{"formula": "TiPtCo2Si4", "sg": "Pm", "xc": "r²SCAN", "density [g/cm³]": 7.301, "mean distance to the nearest neighbour [Å]": 2.328, "lattice constant a [Å]": 5.400, "lattice constant b [Å]": 3.288, "lattice constant c [Å]": 6.061, "β of the conventional cell [°]": 90.48}
{"formula": "In4S2Se3Te", "sg": "Pm", "case": "at 3 GPa", "xc": "HSE06+D3(BJ)", "theoretical smallest direct gap [eV]": 0.763, "median energy of the optical transitions [eV]": 4.815}
{"formula": "MnFe3Si4", "sg": "R3", "case": "+1.6% biaxial strain in the (0001) plane", "xc": "PBEsol+DMFT", "theoretical band gap [eV]": 0.00}
{"formula": "ordered In0.4Ga0.2Al0.4As", "sg": "I-4m2", "xc": "PET-OMAD-S (machine-learned potential)", "bulk modulus [GPa]": 60}